r2SCAN meta-GGA predicts that ScMgIr2 (P4/mmm, no. 123) has an interband contribution to ε2 at 3 eV of 8.2 and an interband contribution to ε2 at 5 eV of 12.
r2SCAN meta-GGA predicts that ThCuIn (F-43m, no. 216) has a calculated bandgap energy of 0.00 eV.
r2SCAN meta-GGA gives Mn3Pd12Pt (P4/mmm, no. 123) a bulk modulus K of 173 GPa.
r2SCAN meta-GGA predicts that La3Ag4Au2 (C2/m) has an Ag–Ag nearest-neighbor distance of 2.72 Å, a shortest Ag–Au distance of 2.77 Å and a shortest La–Au distance of 3.28 Å.
r2SCAN+U shifted to the HSE06 gap predicts that Cd2NiPaO6 (C2/m, no. 12) has a 589 nm refractive index along an indicatrix axis inclined at 48° to a of 2.27, a refractive index along the b axis at 589 nm of 2.47 and a principal index of refraction at λ = 589 nm with vibration direction 17° from c of 2.53.
r2SCAN+rVV10 gives C9H11AlO2S (P-1, no. 2) a DOS effective mass md* of the conduction band of 4.0 m0, a Nc at 300 K of 2e+20 cm^-3, an energy of the next conduction band above the lowest one of 0.13 eV, a mh* of 8.9 m0, a hole DOS effective mass of 6.6 m0 and a 300 K effective density of valence-band states NV of 4.2e+20 cm^-3.
r2SCAN meta-GGA gives Zr3TaCo8 (R3m, no. 160) a net spin moment of 0.76 μB per atom.
r2SCAN meta-GGA gives AgIn2S4 (Fd-3m) a volume-normalised absorption cross-section of a small spherical particle in water over 400–700 nm of 3.9 μm²/μm³ and a volume-normalised absorption cross-section of a small spherical particle in water over 700–1350 nm of 20 μm²/μm³.
r2SCAN+U gives PbCd2Ni2O6 (C2/m, no. 12) an unsigned on-site spin magnetic moment (Ni, w/ SOC) of 1.68 Bohr magnetons.
r2SCAN meta-GGA gives Zr2MoCu (Fm-3m) a ΔHf of -0.06 eV/atom.
HSE06 hybrid DFT predicts that VHBr4 (C2/c, no. 15) has a magnitude of the largest V magnetic moment within atomic spheres of 1.84 Bohr magnetons.
r2SCAN meta-GGA predicts that Ca2PdZn3Ge4 (P-4m2, no. 115) has an electron occupation of the 4p subshell per germanium atom of 3.6 and a mean energy of the filled germanium 4p states measured from the Fermi level of -3.08 eV.